Simulation summary

Calculations on half-Heusler MgCuSn with r2SCAN, from the optical spectrum yield a plasma frequency of the conduction electrons of 7.16 eV.

With r2SCAN, from the optical spectrum, we obtain for Sc$_4$CN$_3$ (Pm$\bar{3}$m) a plasma frequency of the conduction electrons of 4.04 eV.